First-principles data

Q: What does DD-PBE0 on HSE06 geometries give for the Nb interstitial (Nb_i) in Si-I (charge 0, spin 1/2, about C3v symmetry, nucleus: Nb with 10 Si at 2.45 to 2.81 Å, part of the defect and with the most spin) (remark: transition-metal guests' couplings missed their lab check; sensitive to the k-mesh; much of the isotropic part may be the PAW potential's error; the PAW potential put a test molecule's isotropic part far off; the orbital term is left out, and may be large)?
A: The A_iso(⁹³Nb) is -41.6 MHz.